We ran HSE06 on Ta_Si in Si₂CN₄ [Aea2, no. 41] (remark: a further charge may be stable; this method missed its lab check) and found that its most positive thermodynamically stable charge state is 1 e.